Simulation summary

GeS₂ (germanium disulphide) (space group #122) / GGA-PBEsol / theoretical minimum direct energy gap: 2.538 eV